Simulation summary

## BaTm2ZnO5 in Pnma
r²SCAN results
mean polar LO phonon energy: 61 meV

## SrNb2F11 in Ibam
r²SCAN results
axial strain εa (%) at a volume strain of 1%: 0.15
Δb/b (%) per 1% ΔV/V: 0.12
axial strain εc (%) at a volume strain of 1%: 0.73

## layered perovskite potassium tetrafluorozincate
r²SCAN results
K-projected mean phonon frequency: 131 cm^-1
Zn-projected mean phonon frequency: 202 cm^-1
F-projected mean phonon frequency: 237 cm^-1

## Ag2ZnSiS4 in Pmn2_1
r²SCAN results
remark: signs depend on the cell's orientation
clamped-ion electro-optic coefficient r33: -1.58 pm/V
clamped-ion electro-optic coefficient r23: 0.68 pm/V
clamped-ion electro-optic coefficient r42: 0.67 pm/V
clamped-ion electro-optic coefficient r51: 0.20 pm/V
clamped-ion electro-optic coefficient r13: 0.21 pm/V